First-principles data

Task: estimate the PBEsol on r2SCAN+rVV10 geometries result for a shorted capacitor of polar (Pca21) Hf0.5Zr0.5O2 (111) between Ir(111) electrodes (6 cation planes thick, ordered alloy, fcc Ir strained to fit the film, abrupt single-domain model, polarization counted from cubic fluorite, with 1 O removed for each outermost cation at its top interface) (remark: not checked against measurements).
Answer: shift in the average of the top and bottom electron barriers on switching the polarization from down to up -0.21 eV and energy asymmetry between the polar states, E(Pup) − E(P_down) 0.46 J m⁻²

Q: What does PBEsol on r2SCAN+rVV10 geometries give for a shorted capacitor of polar (Pca21) ZrO2 (111) between Ru(0001) electrodes (6 cation planes thick, hcp Ru strained to fit the film, abrupt single-domain model, polarization counted from cubic fluorite, with 1/2 O removed and 1/2 F added for each outermost cation at its top interface) (remark: not checked against measurements)?
A: The shift in the average of the top and bottom electron barriers on switching the polarization from down to up is 0.02 eV and the energy asymmetry between the polar states, E(Pup) − E(P_down) is -0.14 J m⁻².

Q: What does LDA on r2SCAN+rVV10 geometries give for a shorted metal/AlN/metal structure ((0001)-oriented wurtzite film, Ru(0001) electrodes) (8 cation planes thick, hcp Ru strained to fit the film, abrupt single-domain model, with 2/3 N added for each outermost cation at its top interface) (remark: not checked against measurements)?
A: The shift in the average of the top and bottom electron barriers on switching the polarization from down to up is 0.55 eV and the energy asymmetry between the polar states, E(Pup) − E(P_down) is -1.53 J m⁻².

Task: estimate the r2SCAN+rVV10 result for a zero-bias MIM junction of FE Hf₀.₅Zr₀.₅O₂(111) (Pca2_1) with Ru(0001) on both sides (6 cation planes thick, ordered alloy, hcp Ru strained to fit the film, abrupt single-domain model, polarization counted from cubic fluorite, with Ta in place of the metal of the electrode's first plane at its top interface) (remark: not checked against measurements; an electrode reconstructed).
Answer: shift in the average of the top and bottom electron barriers on switching the polarization from down to up -0.17 eV, energy asymmetry between the polar states, E(Pup) − E(P_down) 0.21 J m⁻² and top-electrode bias that makes the up and down polarization states degenerate, to first order -0.31 V

Task: estimate the LDA on r2SCAN+rVV10 geometries result for a shorted capacitor of wurtzite Al0.67Sc0.33N (0001) between Mo(110) electrodes (8 cation planes thick, ordered alloy with zigzag chains of the rarer cation, bcc Mo strained to fit the film, abrupt single-domain model, with 1 N removed and 1 O added for each outermost cation at its top interface) (remark: not checked against measurements).
Answer: shift in the average of the top and bottom electron barriers on switching the polarization from down to up -0.32 eV and energy asymmetry between the polar states, E(Pup) − E(P_down) -0.95 J m⁻²

Q: What does TASK on r2SCAN+rVV10 geometries give for a shorted capacitor of polar (Pca21) Hf0.5Zr0.5O2 (001) on Ti-ended TiN(111) and under RuAl(110) (8 cation planes thick, ordered alloy, rock-salt TiN and CsCl-type RuAl strained to fit the film, abrupt single-domain model, polarization counted from cubic fluorite) (remark: not checked against measurements)?
A: The shift in the average of the top and bottom electron barriers on switching the polarization from down to up is 0.57 eV.

Q: What does PBEsol on r2SCAN+rVV10 geometries give for a shorted capacitor of polar (Pca21) Hf0.5Zr0.5O2 (001) on Ti-ended TiN(111) and under Nb-ended NbN(111) (8 cation planes thick, ordered alloy, rock-salt TiN and rock-salt NbN strained to fit the film, abrupt single-domain model, polarization counted from cubic fluorite) (remark: not checked against measurements; an electrode reconstructed; a band edge may be pinned at the Fermi level; electrons in the film probably pin an interface's barrier)?
A: The shift in the average of the top and bottom electron barriers on switching the polarization from down to up is -0.07 eV.